Simulation summary

We ran HSE06 on a Mg–Zn defect pair (Mg_Zn–Zn_Ga) in InGaZnO4 [P2/m, No. 10] (Ga and Zn ordered in rows, charge 0, spin 1/2, about C1 symmetry, nucleus: O with 1 Mg at 2.00 Å and 3 In at 2.17 to 2.18 Å, 2.85 Å from the atom with the most spin) and found that its isotropic ¹⁷O hyperfine coupling a is -2.85 MHz, its axial ¹⁷O hyperfine coupling b (A∥ = a + 2b) is -5.12 MHz, its quadrupole coupling eQVzz/h of ¹⁷O is 1.83 MHz, its field-gradient asymmetry η is 0.41, its net spin on the atom (in its Voronoi cell) is 0.027 electrons and its net s spin on the atom (in its PAW sphere) is 0.001 electrons. We ran r²SCAN on a Zn atom (bonded to 4 O; 3.87 Å from the defect) (the higher in coupling of 2 such) at an O vacancy holding two H (charge 0; as two H on metals; the missing O was bonded to 1 Ga and 2 Zn; nearest metals Zn at 1.8 Å, Zn at 1.9 Å, Ga at 2.4 Å, Zn at 3.3 Å and Ga at 3.3 Å) in amorphous In-Ga-Zn oxide (In:Ga:Zn = 1:1:4) (remark: such values missed their lab check; a learned potential made the glass) and found that its quadrupole coupling C_Q of ⁶⁷Zn is 22.5 MHz and its field-gradient asymmetry η is 0.30. We ran ωB97M-V//ωB97X-D3(BJ) on the gas-phase dissociation SnMe3(Me-amd)⁻ (rearranged) → SnMe3⁻ + Me-amd (Me-amd: N,N'-dimethylacetamidinato) (remark: not checked against measurements; the ion is at best metastable) and found that its dissociation energy at 0 K is 1.16 eV. We ran scalar-relativistic r2SCAN on a two-atom system of uncharged Zr and Cs in free space (classical trajectories on the repulsive branch of the lowest potential curve found, Cs impinging on stationary Zr, laboratory impact energy) (remark: not checked against measurements) and found that its nuclear stopping cross section (at 246 eV) is 703 eV Å², its nuclear stopping cross section (at 737 eV) is 1300 eV Å², its nuclear stopping cross section (at 2457 eV) is 2300 eV Å² and its nuclear stopping cross section (at 7371 eV) is 3680 eV Å².